DFT results

| Formula | System | Method | Remark | Ru 3d5/2 binding energy (referenced to the Fermi level, calibrated to one measured line) [eV] | ΔBE(Ru 3d5/2) vs. the substrate peak [eV] |
|---|---|---|---|---|---|
| Ru(0001) surface with a 1/4 ML p(2×2) oxygen adlayer in hcp hollow sites | surface Ru atom (bonded to 9 Ru, and to 2 C of the adsorbate; 1.2 Å below the adsorbate-free surface's top heavy atom) beside the adsorbed product of the step RuCp2 → C10H9Ru* + H* (RuCp2 dissociates at a C-H bond of a ring), coverage 0.99 per nm² | RPBE ΔSCF on r2SCAN+rVV10 geometries | its lab check passed, but had no case like this; the product may have lower forms | 279.60 | -0.39 |